Task: estimate the HSE06@PBE result for a (001)-oriented ε-bismuth(III) oxide surface (slab thickness = 5.6 Å).
Answer: EA 4.7 eV